Calculated properties

compound & space group & method & heat of formation [eV per atom] \\
\hline
Cd5 Ge1 Mg12 Se30 Zn12 & Cm, #8 & HSEsol & -1.01 \\
Br6 Mg3 Se8 W4 & P312, #149 & r2SCAN+rVV10 & -1.06 \\